Calculated properties

Au2O3 (#43)
functional: HSE06 hybrid DFT
calculated least direct gap: 2.81 eV